Calculated properties

We ran r²SCAN on the (100) surface of TbRu2P2 (I4/mmm) (6.0 Å film) and found that its density of states within about 0.2 eV of the Fermi level is 0.760 states/eV per atom, its spin polarisation near the Fermi level is -17.98 % and its largest spin moment on one atom is 6.002 μB.

We ran GGA-PBEsol on the (11-20) facet of magnesium scandium manganese oxide MgSc2MnO6 (R-3) (10.5 Å film) and found that its surface energy is 1.3 J/m2.

When InSnBi (P3m1) is calculated with r²SCAN, the formation energy is 0.2 eV/atom.

We ran GGA-PBEsol on the (100) surface of U2Ni2Sn (P4/mbm) (13.3 Å film) and found that its mean distance to the nearest neighbour is 2.570 Å, its distance between the film's outermost nuclei is 11.35 Å and its shortest distance between two atoms is 2.497 Å.

When a neutral As vacancy in CsRb2Au3As2 (R-3m) (32-atom cell) is calculated with HSE, the computed gap between filled and empty levels is 0.000 eV.

When Mo substituting for Zn (MoZn) in chalcopyrite ZnGeP2 (I-42d) (1 in 8) is calculated with HSE (remark: doubtful: it includes the strain energy of another functional's geometry), the substitution energy is 1.9 eV.

When NbMoAl2 intermetallic (P4mm) is calculated with HSE, the density of states within about 0.4 eV of the Fermi level is 0.495 states/eV per atom and the energy of mixing from MoAl and NbAl in the P4/nmm structure is -2.873 meV/atom.

We ran HSE on Al2Ga3P2As3 (Cm) (remark: doubtful: it includes the strain energy of another functional's geometry) and found that its energy of mixing from Al5P2As3 and Ga5P2As3 in the Imm2 structure is 0.502 meV/atom.

When Ba2Ca2MnCoN4 (Cm) is calculated with WC, the computed band gap is 0.0 eV.

When a sheet of Sb2Te3 is calculated with DFT-LDA, the electron affinity is 4.5 eV.

When the (0 0 1) facet of Co2PtNi2 intermetallic (C2/m) (12.1 Å film) is calculated with r²SCAN (remark: doubtful: it includes the strain energy of another functional's geometry), the surface energy is 2.4 J/m2.

When vanadium substituting for Hf (next to 6 S) in a sheet of Hf2SnS5Se (1 in 6) is calculated with HSE, the electron affinity is 5.7 eV.

We ran optB88-vdW on the strontium copper aluminum germanide Sr2Cu4AlGe3 (P-4m2) and found that its density of states within about 0.4 eV of the Fermi level is 0.416 states/eV per atom.

We ran GAM on the (1 0 0) facet of lead tin selenide Pb4SnSe5 (Immm) (8.6 Å film) and found that its computed smallest direct gap is 1.092 eV.

When BaSr3Sb2O (I4mm) is calculated with HSE, the bulk modulus is 39 GPa.

We ran GGA-PBEsol on a neutral vacancy on the In sublattice (VIn) in Ti3Cu4In intermetallic (P4/mmm) (32-atom cell, from the pure elements) and found that its formation energy is 2.3 eV.